[r2SCAN+rVV10] (-111) surface of β-ZrF4, top Zr atom (originally bonded to 6 F) carrying 1 py (py = pyridine), 1.80 nm² cell (remark: a state may be metastable): atoms-in-molecules (AIM) Bader charge of Zr = 2.86 e, net Bader charge of all ligands = 0.16 e, outward displacement Δz of the zirconium atom = 0.13 angstrom, shortest Zr-surface bond distance, d_min = 2.06 angstrom, number of remaining Zr–surface bonds = 5
[r2SCAN+rVV10] β-ZrF4(100), top Zr atom (originally bonded to 6 F) carrying 1 NH3, 1.54 nm² cell: atoms-in-molecules (AIM) Bader charge of Zr = 2.87 e, net Bader charge of all ligands = 0.14 e, outward displacement Δz of the zirconium atom = 0.04 angstrom, shortest Zr-surface bond distance, d_min = 2.07 angstrom, number of remaining Zr–surface bonds = 5